{"compound": "rock-salt barium telluride", "space_group": "Fm-3m, cubic", "observed": "density 5.13 g/cm³ (298 K), cohesive energy 3.66 eV per atom (heats of formation)", "method": "r2SCAN+rVV10", "density [g/cm³]": 5.10, "cohesive energy [eV/atom]": 4.48}
{"compound": "KTmZrSe4", "space_group": "P-1", "method": "r2SCAN+rVV10", "density [g/cm³]": 4.84, "energy above competing phases [meV/atom]": 5}